Calculated properties

Task: estimate the rev-vdW-DF2 result for the reaction 5 TiCpCl3(g) + 24 SiH2Cl2(g) → Ti5Si3(s) + 5 CpH(g) + 21 SiHCl3(g) + 11 H2(g) (remark: this method missed its lab check, putting depositions too far uphill).
Answer: electronic reaction energy 4.84 eV, reaction free energy with each gas at 1 bar (200 °C) 1.13 eV, reaction free energy with each gas at 1 bar (300 °C) 0.44 eV and reaction free energy with each gas at 1 bar (400 °C) -0.26 eV